Simulation summary

Within HSE06+D3, Zn2F3I (Cm) is found to have a ⟨d⟩ from the Zn site to its 3 NNs of 1.945 angstrom.